First-principles data

| formula | space group | system | method | remark | result |
|---|---|---|---|---|---|
| TiNi₄GeO₈ | F-43m | - | r2SCAN+U+rVV10 | - | formation energy from the elements -1.8 eV per atom |
| Cu2GeTeSe2 | Imm2 | - | r2SCAN | - | formation energy from the elements -0.2 eV per atom |
| AlAgTeSe | I2₁2₁2₁ | - | DD-RSH-CAM with spin-orbit coupling | - | calculated energy gap 2.3 eV |
| Ga₂Ca₂Se₂S₃ | P1 | (1-11) surface plane | r2SCAN | perhaps lowered by a distortion | surface energy γ 0.3 J m⁻² |
| Zn₃NiSr₄ | Pmm2 | - | r2SCAN+rVV10 | - | ρ_calc 4.29 g cm⁻³; E_compound − E_competing phases 39 meV per atom; atomisation energy per atom 2.34 eV per atom; density of states at the Fermi level 0.65 per eV per atom |
| CuBa | R-3m | - | r2SCAN+rVV10 | - | V/N 35 Å³ per atom |
| Pr7GaNb8O32 | C2 | - | r2SCAN | - | ρ_calc 5.99 g cm⁻³; E_compound − E_competing phases 47 meV per atom |
| SnTiSb | Fddd | - | r2SCAN | - | calculated energy gap 0.0 eV |